Computed values

Calculations on LuAlO3 in Imma with DFT-PBEsol yield a volume of 9.9 Å³/atom.

Calculations on tetragonal RhIrCuW in I-4m2, #119 with DFT-HSE06 yield a volume of 13.7 Å³/atom.

Calculations on cubic Cu3Li in Pm-3m, #221 with DFT-r2SCAN yield a volume of 11.5 Å³/atom.

With r2SCAN0+SOC, we obtain for Ba2TlNbO6 in I4/m a volume of 14.6 Å³/atom.